PBEsol run on hexagonal Nb3Te4 (space group P63/m, #176) finished: D(E) averaged from about 0.4 eV below to about 0.4 eV above EF = 0.439 states/eV per atom
PBEsol run on monoclinic TiMn12 (space group C2/m, #12), neutral vacancy on the Mn sublattice (14-fold site), 26-atom supercell finished: D(E) averaged from about 0.4 eV below to about 0.4 eV above EF = 1.326 states/eV per atom, spin polarization near the Fermi level = -0.34 %, net μ_spin per cell = 2.257 μ_B, maximum spin magnetic moment on a single atom = 1.889 μ_B
HSE06 run on tetragonal La2CoAl8 (space group P4/mmm, #123), neutral vacancy on the Al sublattice (site 3 of 3), 33-atom supercell finished: D(E) averaged from about 0.4 eV below to about 0.4 eV above EF = 0.318 states/eV per atom
HSE06 run on tetragonal NbRhCo2 (space group P4/mmm, #123), neutral antisite Nb on the Rh sublattice, 32-atom supercell finished: D(E) averaged from about 0.4 eV below to about 0.4 eV above EF = 0.429 states/eV per atom
OFR2 run on tetragonal Rh5PdSe8 (space group I-4m2, #119), neutral antisite Se on the Rh sublattice (6-fold site), 28-atom supercell finished: D(E) averaged from about 0.4 eV below to about 0.4 eV above EF = 0.515 states/eV per atom
r2SCAN+SOC run on Ag3AsO4 (space group P-43n) (remark: doubtful: the average over energy may be far from the value at the Fermi level itself, and can even change the other way) finished: D(E) averaged from about 0.4 eV below to about 0.4 eV above EF = 0.238 states/eV per atom
PBEsol run on orthorhombic Mg4Ce2PtCu (space group Amm2, #38) finished: D(E) averaged from about 0.4 eV below to about 0.4 eV above EF = 2.588 states/eV per atom, spin polarization near the Fermi level = 51.34 %, maximum spin magnetic moment on a single atom = 0.746 μ_B
r2SCAN run on triclinic Ti5TaC5 (space group P-1, #2), neutral vacancy on the C sublattice (site 2 of 3), 33-atom supercell (remark: doubtful: the average over energy may be far from the value at the Fermi level itself, and can even change the other way) finished: D(E) averaged from about 0.4 eV below to about 0.4 eV above EF = 0.390 states/eV per atom
PBEsol run on Zr2PtPdGa2 (space group P-6m2) finished: D(E) averaged from about 0.4 eV below to about 0.4 eV above EF = 0.582 states/eV per atom
AM05 run on tetragonal Sc4PdIn3 (space group P4/mmm, #123) finished: D(E) averaged from about 0.4 eV below to about 0.4 eV above EF = 0.805 states/eV per atom
HSE06 run on cubic Nb3Co (space group Pm-3n, #223), neutral antisite Nb on the Co sublattice, 32-atom supercell finished: D(E) averaged from about 0.4 eV below to about 0.4 eV above EF = 0.608 states/eV per atom
SG4 run on monoclinic ZnSnBiSb (space group Cc, #9) finished: D(E) averaged from about 0.4 eV below to about 0.4 eV above EF = 0.099 states/eV per atom
AM05 run on RhNiP (space group P4/nmm), Au substituting for Ni, 1 in 8 finished: D(E) averaged from about 0.4 eV below to about 0.4 eV above EF = 0.257 states/eV per atom
r2SCAN run on trigonal Zr6PdBi2 (space group P31m, #157), neutral vacancy on the Zr sublattice (13-fold site), 27-atom supercell finished: D(E) averaged from about 0.4 eV below to about 0.4 eV above EF = 0.839 states/eV per atom
PBEsol run on tetragonal BaRu2BP (space group I4mm, #107), neutral vacancy on the Ba sublattice, 25-atom supercell (remark: doubtful: the average over energy may be far from the value at the Fermi level itself, and can even change the other way) finished: D(E) averaged from about 0.4 eV below to about 0.4 eV above EF = 0.451 states/eV per atom
r2SCAN run on Zr9Mo4O3 (space group P63/mmc), N substituting for O, 1 in 6 finished: D(E) averaged from about 0.4 eV below to about 0.4 eV above EF = 0.641 states/eV per atom
HISS run on tetragonal Ca2CuN2 (space group I4/mmm, #139), neutral antisite N on the Cu sublattice, 25-atom supercell (remark: doubtful: the average over energy may be far from the value at the Fermi level itself, and can even change the other way) finished: D(E) averaged from about 0.4 eV below to about 0.4 eV above EF = 0.293 states/eV per atom
GFN1-xTB (tight binding) run on rhombohedral Ge6C (space group R3m, #160), neutral vacancy on the Ge sublattice (site 2 of 12), 42-atom supercell (remark: doubtful: this method may have relaxed the cell to another structure than the given one) finished: D(E) averaged from about 0.4 eV below to about 0.4 eV above EF = 0.277 states/eV per atom
HSE06 run on EuGe2-type BaSi2, Ta-for-Ba substitution, 1-in-9 replacement finished: D(E) averaged from about 0.4 eV below to about 0.4 eV above EF = 0.308 states/eV per atom
OFR2 run on cubic CrIr3 (space group Pm-3m, #221), Ni-for-Ir substitution, with 4.17% nickel finished: D(E) averaged from about 0.4 eV below to about 0.4 eV above EF = 0.774 states/eV per atom, spin polarization near the Fermi level = 35.64 %, net μ_spin per cell = 10.9 μ_B, maximum spin magnetic moment on a single atom = 1.957 μ_B
r2SCAN+rVV10 run on tetragonal ordered Hf0.5Ti0.5NiCuIn (space group P-4m2, #115), neutral antisite Ti on the Hf sublattice, 32-atom supercell finished: D(E) averaged from about 0.4 eV below to about 0.4 eV above EF = 0.468 states/eV per atom
PBEsol run on Mo6IrCu (space group Pm-3) finished: D(E) averaged from about 0.4 eV below to about 0.4 eV above EF = 0.988 states/eV per atom
BEEF-vdW run on tetragonal TiNb2Mo5 (space group I4/mmm, #139) finished: D(E) averaged from about 0.4 eV below to about 0.4 eV above EF = 0.802 states/eV per atom
BEEF-vdW run on monoclinic Ru5Al6 (space group C2/m, #12), Ni-for-Al substitution (13-fold site), 1-in-18 replacement finished: D(E) averaged from about 0.4 eV below to about 0.4 eV above EF = 0.813 states/eV per atom
HSE06 run on tetragonal ScTiSi (space group P4/nmm, #129), Ta-for-Ti substitution, 1-in-8 replacement finished: D(E) averaged from about 0.4 eV below to about 0.4 eV above EF = 0.488 states/eV per atom
r2SCAN+D3(BJ) run on WRh6Sn (space group P4/mmm), Ta substituting for W, 1 in 4 finished: D(E) averaged from about 0.4 eV below to about 0.4 eV above EF = 0.632 states/eV per atom
SCAN+rVV10 run on tetragonal YIr4B4 (space group P42/n, #86), S-for-B substitution, 1-in-16 replacement finished: D(E) averaged from about 0.4 eV below to about 0.4 eV above EF = 0.293 states/eV per atom
OFR2 run on orthorhombic Nb5W (space group Cmmm, #65), neutral vacancy on the Nb sublattice (next to 8 Nb), 24-atom supercell finished: D(E) averaged from about 0.4 eV below to about 0.4 eV above EF = 1.195 states/eV per atom
LDA run on tetragonal NbWCr2 (space group P4/mmm, #123) finished: D(E) averaged from about 0.4 eV below to about 0.4 eV above EF = 0.649 states/eV per atom
rVV10 run on monoclinic BiInSb2Te6 (space group Cm, #8) finished: D(E) averaged from about 0.4 eV below to about 0.4 eV above EF = 0.214 states/eV per atom
r2SCAN+D3(BJ)-ATM run on Hf8Ga2C3N3 (space group P-3m1), neutral Ga-on-C antisite (site 1 of 2), 48-atom cell finished: D(E) averaged from about 0.4 eV below to about 0.4 eV above EF = 0.275 states/eV per atom
HSE03 run on cubic CaPtSi (space group P213, #198), Ga-for-Si substitution, 1-in-16 replacement finished: D(E) averaged from about 0.4 eV below to about 0.4 eV above EF = 0.244 states/eV per atom